Computed values

CsGa2H7 [R-3] / r²SCAN+rVV10 / atomic volume 17.3 Å3/atom
Ta4BC3 [Cmcm] / PBEsol / atomic volume 11.0 Å3/atom
Be16UC9 [P6_3/mmc] / r2SCAN / atomic volume 7.4 Å3/atom
ZnBe3Fe2 [R-3m] / PBE / atomic volume 9.8 Å3/atom
NbSiS4 [P-3m1] / r2SCAN / atomic volume 19.8 Å3/atom
SnPbGe2Te4 [R3m] / r²SCAN+rVV10 / atomic volume 30.1 Å3/atom
ZrCdBr6 [P-31c] / r²SCAN+D4 / atomic volume 32.5 Å3/atom
AuK3S2 [R-3c] / r²SCAN+rVV10 / atomic volume 30.8 Å3/atom
AlTiMg6B4 [P-6m2] / r2SCAN / atomic volume 14.9 Å3/atom
LiLa2Ga [Fm-3m] / r2SCAN / atomic volume 27.5 Å3/atom
KLiCd3O4 [Cm] / HSE06 / atomic volume 15.2 Å3/atom
AuNb2C [P6_3/mmc] / r2SCAN / atomic volume 15.0 Å3/atom
CrLuSeS [Cm] / r2SCAN / atomic volume 23.0 Å3/atom
Pt4Zn3Ge5 [P-43m] / r2SCAN / atomic volume 17.6 Å3/atom
WLaLiH9 [P-6m2] / PBEsol / atomic volume 7.8 Å3/atom
Th2RuPdBi2 [P-4m2] / r²SCAN+rVV10 / atomic volume 26.2 Å3/atom